DFT results

| compound | system | functional | remark | initial-state Ga 1s core-level binding energy shift relative to the Ga average in the defect-free film [eV] | change in the atom's initial-state Ga 1s binding energy on introducing the defect [eV] |
|---|---|---|---|---|---|
| am-InGaZnO<sub>4</sub> | Ga atom (bonded to 4 O; 3.19 Å from the defect) at interstitial H (charge -1; as a hydroxyl; nearest metals Zn at 2.3 Å, Ga at 2.5 Å, Zn at 2.8 Å, Ga at 2.9 Å and Ga at 3.2 Å) | r2SCAN meta-GGA | not checked against measurements; a learned potential made the glass; it may ionize in a larger cell; metals trap two of the electrons, and in HSE06 such forms are almost never as stable as charge +1; includes a lasting rearrangement of the glass; without the cell's charged background, about 0.2 eV higher per unit of positive charge; with the core hole its sign may differ | 0.13 | -0.15 |